Simulation summary

| crystal | space group | case | theory | remark | result |
|---|---|---|---|---|---|
| Ge(GeH3)F2-H + H2O2 reaction (Ge–H oxidation, aqueous, Ge cluster model) | - | 3 further explicit waters, etchant at 1 mol/L, multistep oxidation | ωB97M-V/SMD//B3LYP-D4 | this method missed its lab check; probably too high, as this functional overestimates saddles with a long O-O bond | electronic energy of the second transition state relative to the separated reactants (H-O forms, Ge-H breaks and O-O breaks) 76.4 kJ/mol |
| LaNiO3(001)/Pca2_1-Hf0.5Zr0.5O2(001)/LaNiO3(001) heterostructure in short circuit with LaO electrode termination at both interfaces | - | 8 cation planes thick, ordered alloy, cubic perovskite LaNiO3 strained to fit the film, abrupt single-domain model, polarization counted from cubic fluorite, at the interface that the polarization points toward | r²SCAN+rVV10 | not checked against measurements; the electrode is strained by up to 6.2%; an electrode reconstructed | N_contacts/A for Hf(film)–La(electrode) 15.1 per nm²; smallest interatomic separation between film-side Hf and electrode-side La 3.61 angstrom; mean contact distance between the film's hafnium and the electrode's lanthanum atoms 3.67 angstrom |
| a-InGaZnO (In:Ga:Zn = 2:1:1) | - | O atom (bonded to 2 In, 1 Ga and 1 Zn at 1.90 to 2.41 Å), defect-free, quenched sample 2 | r²SCAN with semicore states | such values missed their lab check; a learned potential made the glass | nuclear quadrupole coupling constant C_Q of ¹⁷O 3.07 MHz |
| atomic Cl adsorbed on hydroxylated bixbyite Y2O3(111), with 3.1 bridging OH per nm² | - | coverage 0.52 per nm² | HSE06-D3//r²SCAN+rVV10 | not checked against measurements; the gap nearly closes, so it's sensitive to the cell and method | ΔE_ads (negative means binding) -2.13 eV; E_ad referenced to 0.5 Cl2 -0.81 eV |
| Ti2N | P42/mnm | Si migration by the interstitial mechanism | optB86b-vdW on r²SCAN geometries | not checked against measurements; a lower, disordered structure isn't counted | diffusion barrier along [001] 0.18 eV; migration barrier in all three dimensions 2.43 eV; transition-state solution energy of Si, highest saddle, vs. elemental bulk Si 3.10 eV; relative energy of the true interstitial configuration, referenced to the most stable configuration with the atom on a host site 0.00 eV; interstitial migration energy E_m along a path that never takes a substitutional site 0.18 eV |
| a (110) superlattice of perovskite SrTiO3 and LaAlO3 | - | 3 and 1 cation planes in turn, stress-free, space group P21/m, pseudocubic axes a ≤ b, single domain at 0 K and fixed strain | LDA | the same calculation in r2SCAN+rVV10 missed its lab check; omits the quantum motion that keeps real SrTiO3 non-polar | smallest eigenvalue of the static dielectric tensor 62.6; intermediate principal static relative permittivity 77.8; static dielectric constant κ along the highest-permittivity principal axis 115 |
| low-density a-InGaZnO4 model with ρ = 5.53 g·cm⁻³ | - | O atom (bonded to 1 Ga and 3 Zn at 1.86 to 2.08 Å), defect-free, quenched sample 1 | LAK on r²SCAN geometries | such values missed their lab check; a learned potential made the glass | nuclear quadrupole coupling constant C_Q of ¹⁷O -2.35 MHz |
| bare (10-10) face of AlN | - | surface N atom (bonded to 2 Al, and to C of the adsorbate; 0.1 Å above the adsorbate-free surface's top heavy atom) beside reacted CF2 (split into CF (on Al and N) and F (on Al)), coverage 1.08 per nm² | r²SCAN+rVV10 | other products may be lower | shortest N–Al bond length 1.91 angstrom; longest N–Al bond 1.92 angstrom; N–C bond length to the adsorbate 1.28 angstrom |
| aqueous conversion of [Cu(SO4)(H2O)3]⁻ (roughly tetrahedral, singlet, ligand bound by 1 sulfuryl O) to [Cu(SO4)(H2O)]⁻ (linear, singlet, ligand bound by 1 sulfuryl O) | - | balanced by liquid water; ligand, in any protonation state: sulfate | LC-ωPBE-D3(BJ)/SMD//B3LYP-D4 with no outer waters | not checked against measurements | standard free energy change ΔG° at 25 °C -11.9 kJ mol⁻¹ |
| intermediate in the aqueous cleavage of the Si-O bond of SiH(OH)2-OSiH3 (a cluster model of hydrogen silsesquioxane) by HF2⁻ | - | 3 further explicit waters, etchant at 1 mol/L, associative path; at this point: adduct | B3LYP-D4/C-PCM | - | Si–O distance to the leaving group 1.771 angstrom; new Si–F bond length 1.760 angstrom; entering group–reaction centre–leaving group bond angle 180 ° |
| wurtzite GaN | P63mc | Y on Ga's site next to a vacancy of Ga, in the lowest form on its migration path | r²SCAN | a rival form or path lies close; not checked against measurements | relaxation volume at charge -3, Fermi level at the top of the valence band 11.8 Å^3; relaxation volume (charge state -3, electron reservoir at the CBM) -5.4 Å^3 |
| step in which adsorbed Ru(C2H5) and adsorbed O react to give adsorbed Ru(C2H4) and adsorbed OH on Ru(0001) | - | - | optB88-vdW//rev-vdW-DF2 | the same calculation in rev-vdW-DF2 missed its lab check | E_a relative to separately adsorbed reactants 1.08 eV |
| CoCl2(10-14) surface | - | reaction Co(NH3)2* + 2 Cl* → Co vacancy + CoCl2(NH3)2(g) at a top Co atom (originally bonded to 5 Cl), 1.49 nm² cell | RPBE//r²SCAN+rVV10 | not checked against measurements; another spin state is close in energy | energy change on desorption of the etch product 0.22 eV |
| a-InGaZnO (In:Ga:Zn = 5:1:6) | - | In atom (bonded to 6 O; 3.99 Å from the defect) at interstitial H (charge -1; as a hydroxyl; nearest metals Zn at 2.1 Å, In at 2.4 Å, Zn at 2.5 Å, Zn at 2.6 Å and Zn at 2.9 Å) | HSE06 on r²SCAN geometries | such values missed their lab check, which had only other elements; a learned potential made the glass; the structure isn't a minimum in HSE06; it may ionize in a larger cell; metals trap two of the electrons, and in HSE06 such forms are almost never as stable as charge +1; includes a lasting rearrangement of the glass | nuclear quadrupole interaction constant C_Q(¹¹⁵In) 149 MHz |
| a-InGaZnO (In:Ga:Zn = 1:1:4) | - | Ga atom (neighbours O at 1.88, 1.91, 1.92 and 2.04 Å; H at 1.74 Å; nearest metal Zn at 2.90 Å; 1.74 Å from the defect) at an O vacancy holding one H (charge +1; as H on metal; the missing O was bonded to 1 In, 1 Ga and 2 Zn; nearest metals Ga at 1.9 Å, Zn at 2.0 Å, In at 2.5 Å, Zn at 2.6 Å and Zn at 3.3 Å) | HSE06 on r²SCAN geometries | such values missed their lab check; a learned potential made the glass; the sign means little, as η is near 1 | NQCC C_Q for Ga-71 26.0 MHz; EFG asymmetry parameter η 0.95 |
| SiH2* → SiH* + H* on Mo(321) | - | - | rev-vdW-DF2 | this method missed its lab check; the saddle is mainly another motion than the bond's breaking | E_TS − E_IS, with the adsorbed reactant as initial state 0.18 eV |
| formation of Al(CH3CH(CH2)CH3)2* and F* from Al(CH3CH(CH2)CH3)2F* on the Al3Ti(110) slab terminated by Al atoms | - | - | RPBE//rev-vdW-DF2 | only an estimate, as no saddle converged | E_TS − E_IS, with the adsorbed reactant as initial state 0.43 eV; TS energy vs. gas-phase reactant 0.24 eV |
| AlSb | F-43m | B on Sb's site, charge -2, no free-carrier scattering | PBEsol (partly with r²SCAN force constants) + T-matrix and Boltzmann transport | the same calculation in r2SCAN missed its lab check on dopants that give free carriers; the defect's scattering is probably a little low | lattice thermal conductivity (LTC) with 1 × 10^17 defects/cm^3 at T = 300 K 40.7 W/m-K; phonon heat conductivity for 1 × 10¹⁸ defects per cubic centimetre at 300 K 40.1 W/m-K; κ_ph (T = 300 K, n_def = 1 × 10¹⁹ cm⁻³) 35.7 W/m-K; phonon thermal conductivity at 300 K and a defect density of 1 × 10²⁰ cm⁻³ 21.8 W/m-K; phonon thermal conductivity at 300 K and a defect density of 1 × 10²¹ cm⁻³ 8.49 W/m-K |
| the aqueous cleavage of the Si-N bond of Si(OH)2-NH in the ring Si(OH)2NH(SiH2NH) (a cluster model of silicon nitride) by HF2⁻ | - | 3 further explicit waters, etchant at 1 mol/L, an alternative to the lowest path found, direct path with no adduct | PBE0-D3(BJ)/SMD//B3LYP-D4 | this method missed its lab check; ωB97M-V's Si-N barriers are far below those from measured etch rates | ΔG‡ at 25 °C (maximum rise in G from the reactants or any prior minimum) 44.9 kJ mol⁻¹ |
| MFM capacitor at V = 0 (film: Pca21 Hf0.5Zr0.5O2 (001), both electrodes: W (110)) | - | 8 cation planes thick, ordered alloy, bcc W strained to fit the film, abrupt single-domain model, polarization counted from cubic fluorite, with Y in place of all the outermost cations and 1/2 O removed for each outermost cation at its top interface | LDA on r²SCAN+rVV10 geometries | not checked against measurements | polarisation-induced change in mean electron barrier Δφ_n (both interfaces, up state minus down state) -0.95 eV; E_up − E_down per unit area -0.37 J/m2 |
| carbon | Fd-3m | 1/2[1-10](111) slip, in the shuffle set, under 2% tensile biaxial strain in the plane | PBEsol on r²SCAN geometries | not checked against measurements | γ_us (normal relaxation only) 9576 mJ/m² |
| Hf(OMe)4 adsorbed on amorphous Si2N2O with 1.7 NH2, 3.4 OH and 3.4 NH per nm² | - | coverage 0.85 per nm², intact | rev-vdW-DF2//r²SCAN+rVV10 | not checked against measurements; one small patch, and a learned potential made the glass; counts from the monomer, though the vapour can be largely dimers; the surface is metastable, as it has a lower form | ΔE_ads (negative means binding) -1.34 eV |
| amorphous SiO2 with 4.1 Si-CH3 per nm² | - | surface Si atom (bonded to 4 O; 2.2 Å below the adsorbate-free surface's top heavy atom) beside reacted Cl2 (split into CH3Cl (with CH3 from the slab, with no bond to the surface) and Cl (on Si)), coverage 0.69 per nm² | PBEsol ΔSCF on r²SCAN+rVV10 geometries | its lab check passed, but had no case like this; one small patch, and a learned potential made the glass; other products may be lower | Si 2p3/2 XPS binding energy referred to the vacuum level of the surface before adsorption and calibrated to a single measured peak 107.84 eV; XPS chemical shift of Si 2p3/2 from the substrate component 0.01 eV |
| amorphous In-Ga-Zn oxide (In:Ga:Zn = 2:1:2) | - | O vacancy holding one H (charge 0; as H on metal; the missing O was bonded to 2 In and 1 Zn; nearest metals Zn at 1.8 Å, In at 2.1 Å, In at 2.4 Å, Zn at 2.9 Å and Ga at 3.6 Å) | LAK on r²SCAN geometries | not checked against measurements; a learned potential made the glass; this form is never the stable one in HSE06 | In, Ga and H hyperfine-induced ESR width (SD of the full spectrum about its centre) 306.0 mT; standard deviation of the full EPR spectrum due to In, Ga and H hyperfine splittings excluding the largest-contributing nucleus 5.9 mT; spin participation ratio (as a fraction of a cell of about 160 atoms) 0.040 |